{"compound": "W2MoC3", "space_group": "#187", "system": "uniaxial strain ε = +1% along [11-20]", "method": "r2SCAN", "DOS near E_F (about ±0.2 eV) [states/eV per atom]": 0.166, "strain-induced change in total energy [meV atom⁻¹]": 1.953, "stress along the uniaxial loading direction (positive for tension) [GPa]": 5.955}
{"compound": "Cu3Ga", "space_group": "#47", "method": "MACE-MPA-0 (machine-learned potential)", "formation energy from the elements [eV atom⁻¹]": -0.07}
{"compound": "nickel (Ni)", "space_group": "#63", "method": "PET-OMat-S (machine-learned potential)", "ΔE vs. FCC [meV atom⁻¹]": 213.2}
{"compound": "ScGaN2", "space_group": "#227", "method": "AM05", "average volume per atom [Å³ per atom]": 10.3}
{"compound": "SnSi3C2Ge2", "space_group": "#35", "method": "GFN1-xTB (tight binding)", "remark": "without LO-TO splitting", "highest Γ-point phonon frequency [cm-1]": 750}
{"compound": "Bi", "system": "sheet", "method": "HSEsol", "remark": "doubtful: the k-points may have missed a band edge, or a crossing of bands", "electron affinity χ [eV]": 3.41}
{"compound": "Tl3Al", "space_group": "#123", "method": "PBEsol", "DOS near E_F (about ±0.2 eV) [states/eV per atom]": 0.450}
{"compound": "Hg5S4Te", "space_group": "#119", "system": "+3% (100) biaxial strain", "method": "MACE-MPA-0 (machine-learned potential)", "strain-induced change in total energy [meV atom⁻¹]": 11.79, "mean biaxial stress (tension positive) [GPa]": 2.117}
{"compound": "Mg3Cd3Zn2S8", "space_group": "#12", "system": "at 4.5 GPa", "method": "HSE06@PBE", "calculated E_g^dir [eV]": 2.012}
{"compound": "Ge2Sc2Te5", "space_group": "P-3m1", "method": "r2SCAN+rVV10", "calculated bandgap [eV]": 0.77}
{"compound": "PdNiGe2", "space_group": "#31", "method": "PBE", "remark": "doubtful: it includes the strain energy of another functional's geometry", "formation energy from the elements [eV atom⁻¹]": -0.30}
{"compound": "Fe3MnPt3Ni", "space_group": "#10", "method": "MACE-MPA-0 (machine-learned potential)", "minimum optical phonon frequency ω_min at the Γ point (imaginary modes negative) [cm-1]": 42.93}